At the r2SCAN with the gap of HSE06, with independent particles level, Pb3CrO6 (P-1) shows a film's extinction coefficient k at 193 nm of 1.19 and a film's refractive index n at 193 nm of 2.35. According to r2SCAN with the gap of HSE06, with independent particles, monoclinic Y2Ba2O5 (C2/m, #12) has a film's extinction coefficient k at 193 nm of 0.36 and a film's refractive index n at 193 nm of 2.53. At the r2SCAN+rVV10 with the gap of HSE06, with independent particles level, orthorhombic La4O4TeSe (Cmmm, #65) shows a film's extinction coefficient k at 193 nm of 1.17 and a film's refractive index n at 193 nm of 2.34. According to r2SCAN with the gap of HSE06, with independent particles, ferberite (WFeO4) has a film's extinction coefficient k at 193 nm of 1.05 and a film's refractive index n at 193 nm of 2.56.